When Fe9F31 (P-3m1) is calculated with r2SCAN+U, the crystal density is 3.44 g/cc and the energy relative to competing phases is 50 meV per atom.
We ran r2SCAN on Zn2VHf (P4/nmm, #129) and found that its crystal density is 9.47 g/cc, its energy relative to competing phases is 112 meV per atom, its cohesive energy of the solid is 3.60 eV per atom and its D(EF) is 0.53 per eV per atom.
We ran r2SCAN+rVV10 on ScAg2Cl7 (P-1, #2) and found that its crystal density is 3.38 g/cc, its energy relative to competing phases is 16 meV per atom and its cohesive energy of the solid is 3.31 eV per atom.
We ran r2SCAN on Zn2BaS3 (Pmmm, #47) and found that its crystal density is 4.50 g/cc, its energy relative to competing phases is 223 meV per atom and its cohesive energy of the solid is 3.56 eV per atom.